DFT results

Within r2SCAN, CdZn$_4$TeSe$_4$ (space group No. 44) is found to have a shallow-donor binding energy in the hydrogenic effective-mass approximation of 16.0 meV, a hydrogenic donor radius of 44.4 Å and an ε$_{static}$ (point-charge screening) of 10.1.